DFT results

Calculations on Nd2BI3Br6 (P63/mcm) with HSE (remark: 4f levels left out) yield a calculated minimum direct band gap of 3.77 eV and a calculated band gap with SOC of 3.62 eV.

With HSE, we obtain for ordered BeSe0.75S0.25 (P-43m) a calculated minimum direct band gap of 3.43 eV, a crystallographic density D_x of 3.88 g/cm3 and a formation energy ΔE_cp relative to the most competing phases of 12 meV/atom.